B6Eu3Rh8 in Fmmm / r2SCAN meta-GGA / Eu 5d partial density of states at the Fermi level per eV per Eu atom: 0.21 / Eu 4f partial density of states at the Fermi level per eV per Eu atom: 1.51 / Rh 4d partial density of states at the Fermi level per eV per Rh atom: 0.29 / B 2p partial density of states at the Fermi level per eV per B atom: 0.17
AgF6InZn in P-31c / r2SCAN shifted to the HSE06 gap / n∞: 1.52 / ε∞: 2.32 / real refractive index (589 nm): 1.54 / optical anisotropy Δn in the long-wavelength limit: 0.020 / birefringence value (Δn) at λ = 589 nm: 0.020 / Abbe number: 52
Cr2ErSi2 in I4/mmm / r2SCAN meta-GGA / stiffness matrix element C11: 158 GPa / stiffness matrix element C12: 82.1 GPa / stiffness matrix element C13: 57.9 GPa / stiffness matrix element C33: 227 GPa / stiffness matrix element C44: 88.7 GPa / stiffness matrix element C66: 74.5 GPa
SrPd6In6 in Immm / r2SCAN meta-GGA / E_form: -0.6 eV/atom
Co2PtZr2 in P4/mbm / r2SCAN meta-GGA / ħω_p (intraband, unscreened): 3.87 eV / minimum unscreened ħω_p over polarizations: 3.66 eV / position of the lowest plasmon resonance: 14.72 eV / solar absorptance of an opaque sample: 41 % / daylight transmittance of a 10 nm film: 21 % / width of the hyperbolic frequency range: 0.00 eV
Au8Ga3 in Cmmm / r2SCAN meta-GGA / Au 5d partial density of states at the Fermi level per eV per Au atom: 0.11 / Ga 4s partial density of states at the Fermi level per eV per Ga atom: 0.11 / Ga 4p partial density of states at the Fermi level per eV per Ga atom: 0.40
O6Rb2TeTh in Fm-3m / r2SCAN meta-GGA / highest-frequency O NQR line: 2.09 MHz
C16H12O2 in P2_1 / r2SCAN+rVV10 shifted to the HSE06 gap / direct absorption edge (α = 1 μm⁻¹): 3.40 eV / calculated energy difference ΔE (absorption onset minus band gap): 0.04 eV / direct absorption edge (α = 10 μm⁻¹): 4.56 eV / optical absorption coefficient for vertical transitions at a wavelength of 589 nm: 0.00 per μm / η_max of an ideal 0.5 μm thick solar cell (direct transitions only): 0.9 %
IrNi in R-3m / r2SCAN meta-GGA / interband ε2 at 0.5 eV: 182 / interband ε2 at 0.75 eV: 103 / interband ε2 at 1 eV: 78 / interband ε2 at 1.25 eV: 50 / interband ε2 at 1.5 eV: 39 / interband ε2 at 2 eV: 27
BaLa2Rh9 in R-3m / r2SCAN meta-GGA / average partial charge on barium by Bader partitioning: 1.18 e / average partial charge on lanthanum by Bader partitioning: 1.44 e / average partial charge on rhodium by Bader partitioning: -0.45 e
In5La5Zn2 in C2/m / r2SCAN meta-GGA / 5s-projected electron count per In site in the occupied bands: 1.2 / centroid of the occupied In 5s PDOS (EF = 0): -5.38 eV / 5p-projected electron count per In site in the occupied bands: 2.3 / centroid of the occupied In 5p PDOS (EF = 0): -1.67 eV
CsLi3Cl4 in Cmcm / r2SCAN meta-GGA / 5p-projected electron count per Cs site in the occupied bands: 6.0 / normalized first moment of the occupied Cs 5p projected density of states about the VBM: -6.02 eV / 3p-projected electron count per Cl site in the occupied bands: 5.8 / normalized first moment of the occupied Cl 3p projected density of states about the VBM: -1.17 eV